Formula, Space group, System, Method, Remark, Result
4H-silicon carbide, -, "Sc(Si)–B(C) complex, 4H polytype, charge -1, spin 1/2, on the hexagonal site of C and the quasi-cubic site of Si, about Cs symmetry, nucleus: Si with 3 C at 1.88 to 1.89 Å and 1 B at 1.90 Å, 1.9 Å from the atom with the most spin, mean of 2 alike", PBEsol on HSE06 geometries, -, integrated spin magnetization in the atom's Voronoi volume 0.013 electrons
bixbyite yttria, -, "Fe(Y) center, charge +2, spin 3/2, on the Y site with 6 O at a mean 2.28 Å, about S6 symmetry, nucleus: Y with 6 O at 2.21 to 2.42 Å, 3.47 Å from the atom with the most spin, mean of 6 alike", DD-PBE0 on HSE06 geometries, -, integrated spin magnetization in the atom's Voronoi volume 0.004 electrons
m-hafnia, -, "F(O)–Ca(Hf) complex, charge 0, spin 1/2, on the O site with 3 Hf at a mean 2.08 Å, about C1 symmetry, nucleus: Hf with 7 O at 2.04 to 2.26 Å, 4.01 Å from the atom with the most spin", PBEsol on HSE06 geometries, this charge is never the stable one, integrated spin magnetization in the atom's Voronoi volume 0.007 electrons
silicon-I, -, "Cl(Si) center, charge 0, spin 1/2, about C1 symmetry, nucleus: Si with 3 Si at 2.31 Å, 4.35 Å from the atom with the most spin", HSE, may be spin-contaminated, integrated spin magnetization in the atom's Voronoi volume -0.386 electrons; s-orbital spin population in the atom's PAW sphere -0.015 electrons; l = 1 component of the spin population in the atom's PAW sphere -0.141 electrons; d-orbital spin population in the atom's PAW sphere 0.001 electrons
HfZrO4, Pc, "Ta on Hf's site, polar orthorhombic phase, Hf and Zr in alternate (001) planes, charge -1, spin 1, about C1 symmetry, nucleus: Zr with 7 O at 2.05 to 2.33 Å, 3.36 Å from the atom with the most spin", DD-PBE0 on HSE06 geometries, -, integrated spin magnetization in the atom's Voronoi volume 0.043 electrons
m-zirconium dioxide, -, "Mo(Zr) center, charge 0, spin 1, about C1 symmetry, nucleus: Mo with 7 O at 2.02 to 2.21 Å, part of the defect and with the most spin", HSE, -, integrated spin magnetization in the atom's Voronoi volume 1.633 electrons; s-orbital spin population in the atom's PAW sphere 0.006 electrons; l = 1 component of the spin population in the atom's PAW sphere 0.001 electrons; d-orbital spin population in the atom's PAW sphere 1.482 electrons; atomic f spin population ρ_f (PAW sphere) 0.001 electrons